B3LYP-D4/C-PCM with no outer waters predicts that aqueous [In(C6H4N3)(H2O)6]²⁺ (pentagonal bipyramidal, singlet, ligand bound by 1 ring N; ligand, in any protonation state: benzotriazole) has an In–N_ring bond distance of 2.149 Å, a d_min(In–OH2) of 2.200 Å and a longest In–O(H2O) bond of 2.352 Å.